Calculated properties

| compound | space group | functional | remark | cell volume per atom [Å^3/atom] |
|---|---|---|---|---|
| molybdenum cobalt nickel silicide Mo$_2$CoNiSi$_2$ | R-3m, No. 166 | MACE-MPA-0 (machine-learned potential) | doubtful: it relaxed to a cell whose proportions differ from the given one's by over 8% | 14.3 |